- reaction MoCp2Cl2* + Si* → MoCp2Cl* + SiCl* on Mo(110) precovered with 11.4 Si per nm², slab area 1.75 × 10⁻¹⁴ cm² per cell: rev-vdW-DF2 Mo–Cl distance in the transition state, breaking bond 3.23 Å, forming Cl-Si bond distance at the TS 2.22 Å, magnitude of the TS imaginary frequency with the slab atoms held fixed 43 1/cm, q_ads(TS), net Bader charge 0.21 e, ZPVE correction to the forward barrier height -0.05 eV